DFT results

Ti2W3O12 (Pbcn) by CHGNet 0.3.0 (machine-learned potential) -> volume per atom 17.6 Å³/atom
Ga₃RhCa₄ (No. 25) by PBEsol -> volume per atom 24.6 Å³/atom
Be₂KBO₃Br₂ (No. 155) by PBEsol -> electron effective mass m* 0.42 m_e
VCu3 (Pm-3m), on the lattice of VIr3 by MVS -> calculated Eg 0.00 eV
Ga₂Ni₃Co₃Nb₄ (No. 6) by PET-OMat-S (machine-learned potential) -> formation enthalpy -0.28 eV per atom
CuCoW₂Nb₄ (No. 166) by HISS -> near-Fermi-level density of states (DOS, window half-width ≈ 0.2 eV) 0.512 states/eV per atom, spin polarization near EF 17.56 %, largest local magnetic moment (spin contribution) 1.930 μB
Si₄SO₇ (No. 146) by MACE-MPA-0 (machine-learned potential) -> volume per atom 9.5 Å³/atom
Al₃AuNi₄ (No. 123) by PBEsol+DMFT -> largest long-lived d-shell local moment in the paramagnetic state 0.065 μB, largest unscreened (instantaneous) d-shell local moment 0.946 μB, m*/m_band 1.234
gamma-iron disilicide, ε_biax = +0.5% in the (111) plane by MACE-MPA-0 (machine-learned potential) -> energy difference ΔE with respect to the unstrained lattice 0.414 meV per atom, mean in-plane stress σ∥ (positive = tensile) 1.020 GPa
4H hexagonal silver, -3% strain along the [0001] axis, no transverse cell relaxation by EAM (force field) -> energy difference ΔE with respect to the unstrained lattice 9.384 meV per atom, applied uniaxial stress (σ > 0 for tension) -6.109 GPa
La2In2Ge (Cmcm) by MACE-MPA-0 (machine-learned potential) (remark: without LO-TO splitting) -> highest optical phonon frequency at Γ 182 cm^-1
RhCo3Ni2Ga6 (I4/mmm), on the lattice of RhCo3Ni2Al6 by PBEsol (remark: doubtful) -> largest local magnetic moment (spin contribution) 0.439 μB
Hf2Ni2AlAs (I-42d), +2% uniaxial strain along [001] by MACE-MPA-0 (machine-learned potential) -> energy difference ΔE with respect to the unstrained lattice 3.335 meV per atom, applied uniaxial stress (σ > 0 for tension) 3.131 GPa
PbHg₄Te₅ (No. 166) by PET-OMat-S (machine-learned potential) (remark: without LO-TO splitting) -> highest optical phonon frequency at Γ 98 cm^-1
Sr₄PBiS (No. 107), P = 1 GPa by HSE06 -> calculated Eg 1.12 eV
CaBeO₂ (No. 122), ε_biax = +1.5% in the (001) plane by HSE06 -> lattice parameter a 5.088 angstrom, unit-cell edge length c 6.331 angstrom, density 3.286 g/cm³, average nearest-neighbor distance 1.842 angstrom, shortest Be nearest-neighbour distance 1.678 angstrom, distance from Be to its farthest first-shell neighbor 1.678 angstrom
Hg₂Cd₅Te₇ (No. 160) by r²SCAN -> formation enthalpy -0.46 eV per atom
lead iodide, 2D slab by rSCAN -> reciprocal of the direction-averaged inverse hole effective mass 1.260 m_e
SnHgCu₂SSe₃ (No. 8), uniaxial strain ∥ [001]: -1.5% by vdW-DF-cx -> energy difference ΔE with respect to the unstrained lattice 0.788 meV per atom, applied uniaxial stress (σ > 0 for tension) -0.683 GPa
Mn₂CaNP (No. 63) by MACE-MPA-0 (machine-learned potential) -> volume per atom 12.9 Å³/atom
NbHf₂ScC₄ (No. 10) by HSE06 -> calculated Eg 0.00 eV
TlRhFeZr (No. 216) by vdW-DF3-opt1 -> volume per atom 16.2 Å³/atom
MoW₂ (No. 63) by r²SCAN -> distance from Mo to its farthest first-shell neighbor 2.741 angstrom
Ga₂STe₂ (No. 44), ε_biax = +0.75% in the (100) plane by PBEsol -> reciprocal of the direction-averaged inverse hole effective mass 0.352 m_e, energy difference ΔE with respect to the unstrained lattice 0.526 meV per atom, mean in-plane stress σ∥ (positive = tensile) 0.528 GPa
Al₅AgNi₂Co₂ (No. 10) by r²SCAN -> formation enthalpy -0.47 eV per atom
YSc4GaN6 (P3m1), on the lattice of YSc4InN6 by optB88-vdW -> calculated lowest direct band-gap energy E_dir 1.179 eV
BiAu₅ (No. 10) by PBEsol -> near-Fermi-level density of states (DOS, window half-width ≈ 0.2 eV) 0.311 states/eV per atom
SnCaC₂O₆ (No. 148) by HSE06 -> calculated Eg 4.81 eV
barium bismuthate (No. 221), P = 4 GPa by OFR2 -> reflectivity R(λ = 589 nm) 3.237 %, 589 nm refractive index 1.428, k (589 nm) 0.089, 193 nm refractive index 2.333, k (193 nm) 1.097
cubic calcium metasilicate perovskite (No. 221) by LDA -> reciprocal of the direction-averaged inverse hole effective mass 0.857 m_e
RuCoF₆ (No. 149) by MACE-MPA-0 (machine-learned potential) (remark: without LO-TO splitting) -> highest optical phonon frequency at Γ 553 cm^-1
Ba5Mn5O13 (P4/m) by PET-OMat-S (machine-learned potential) -> lowest optical phonon frequency at Γ (imaginary shown as negative) 81.24 cm^-1